Crystal	System	Functional	Remark	Result
gas-phase EI fragmentation AsOF + e⁻ → [AsO]⁺ + F + 2e⁻	-	CCSD(T)//ωB97X-D3(BJ)	not checked against measurements	thermochemical threshold energy at 0 K 13.11 eV
a-Si3N4 surface bearing 4.3 NH2 groups and 4.3 NH groups per nm²	tricarbonyl(1,3-cyclohexadiene)ruthenium adsorbed on a full inhibitor layer of acetic acid (bound by AcOH + NH2* → C2H3O2* + NH3; 4.3 per nm²), less one molecule per cell,, surface cell area 1.16 nm², p = 10 Pa	transition-state theory on HSE06-D3(BJ)//r2SCAN+rVV10	not checked against measurements; one patch of a glass that a learned potential made; the slab has a lower form; with estimated vibrations	log10 of the equilibrium fractional coverage by the intact molecule, ignoring reactions (250 °C) -7.7
surface reaction C2H2_ads → CHC_ads + H_ads on single-crystal Ni(111)	-	harmonic transition-state theory on RPBE//rev-vdW-DF2	-	log10 of the forward rate constant in s⁻¹ (200 °C) 1.7; log10 of the forward rate constant in s⁻¹ (300 °C) 3.8; log10 of the forward rate constant in s⁻¹ (400 °C) 5.3; log10 of the backward rate constant in s⁻¹ (300 °C, per site at unit coverages) 6.3; log10 of the reaction probability per collision from the gas (300 °C) 0.0
N_O + F near the interface of amorphous Al2O3 on amorphous InGaZnO4	z = 0.2 Å into amorphous InGaZnO4, with z = 0 at interface 1	HISS	one site in one model; not checked against measurements	binding energy (positive if bound) relative to a free F atom (charge 0 before and after) 2.70 eV; binding energy (positive if bound) relative to a free F atom (charge -1 before and after) 2.44 eV; binding energy (positive if bound) relative to a free F atom (Fermi level at the CBM of amorphous InGaZnO4) 2.94 eV